DFT results

Cr2SbO6(1 1 0) (space group P4_2/mnm) | r2SCAN | work function: 6.3 eV
Ta2NiRu(1 1 1) (space group Cmcm) | r2SCAN | work function: 4.2 eV
AcSi2(1 1 0) (space group P4_2/mmc) | r2SCAN+rVV10 | work function: 3.3 eV
Zr2Se3 (space group C2/m), (131) surface | r2SCAN | work function: 3.9 eV
RuNbO4(0 1 0) (space group P2_1/c) | r2SCAN | work function: 5.7 eV
RePt2(0 0 1) (space group Immm) | r2SCAN | work function: 5.4 eV
Ni7Pt4Te(0 0 1) (space group I4/mmm) | r2SCAN | work function: 4.5 eV
CaCu2Ga2 (space group I4/mmm), (112) surface | r2SCAN | work function: 3.9 eV
Pt4Si(1 1 1) (space group P4/nmm) | r2SCAN | work function: 5.2 eV
Hf4InGaN2(0 0 1) (space group Pmmn) | r2SCAN | work function: 3.7 eV
NiPt2(2 1 0) (space group Pnma) | r2SCAN | work function: 5.2 eV
TiTaOs2(3 3 1) (space group Fm-3m) | r2SCAN | work function: 4.2 eV
ZrPt5Al(7 1 1) (space group C2/m) | PBEsol | work function: 5.1 eV
La6PtGa2(10-10) (space group P-62m) | r2SCAN | work function: 2.5 eV
Zr3Si (space group P42/n), (110) surface | r2SCAN | work function: 3.3 eV
TiGeSi(1 5 1) (space group Cmcm) | r2SCAN | work function: 4.5 eV
CuAgAl (space group P2/m), (103) surface | r2SCAN | work function: 4.4 eV
Ti5CN4(3 1 0) (space group I4/m) | r2SCAN | work function: 3.0 eV
HfGa2Al(1 0 0) (space group I4/mmm) | r2SCAN | work function: 4.1 eV
La2Pd5Si2(1 1 3) (space group P4/mmm) | r2SCAN | work function: 3.7 eV
Nd2Ni2In (space group Immm), (001) surface, no spin | r2SCAN | work function: 2.2 eV
ScTiTaOs4Al(1 1 2) (space group P4/mmm) | r2SCAN | work function: 4.5 eV
TiAl2Ge(1 1 1) (space group P4_2/mmc) | r2SCAN | work function: 4.2 eV
Sc3WRu4(4 2 1) (space group P4/mmm) | r2SCAN | work function: 3.6 eV